Computed values

Compound & Space group & Functional & Result & measured \\
\hline
Te4O9 & P-3, #147 & HSE06+D3 & computed E_g^dir 4.25 eV; computed fundamental gap including spin–orbit effects 3.75 eV; density 5.70 g/cm^3; decomposition energy ΔE_d (compound minus competing phases) 39 meV per atom & Te4O9 (R-3): density = 5.9 g/cm³ (single crystal) \\
ScGaTi2Ta2O12 & Cmm2, #35 & HSE06 hybrid DFT & computed E_g^dir 3.93 eV & - \\
Ga3GeSbAs2 & Imm2, #44 & HSE06 hybrid DFT & computed E_g^dir 0.85 eV & - \\
CaAu2O6 & P-31m, #162 & HSE06 hybrid DFT & computed E_g^dir 3.01 eV; computed fundamental gap including spin–orbit effects 2.73 eV & - \\
SrAs2O6 & P-31m & r2SCAN meta-GGA & computed E_g^dir 4.68 eV & - \\
gadolinium borate & C2/c, #15 & HSE06 hybrid DFT & computed E_g^dir 7.01 eV; computed fundamental gap including spin–orbit effects 6.83 eV & - \\
HfNb4O8 & Cmce & r²SCANh & computed E_g^dir 1.49 eV; computed fundamental gap including spin–orbit effects 1.48 eV; density 7.11 g/cm^3; decomposition energy ΔE_d (compound minus competing phases) 38 meV per atom & - \\
Al4B6O15 & R3 & HSE06 hybrid DFT & computed E_g^dir 7.94 eV & - \\